DFT results

We ran HSE03+SOC on Cs2CaCd2Te4 [P-1] and found that its computed largest gap near EF is 1.937 eV and its computed E_LUMO − E_HOMO is 1.937 eV.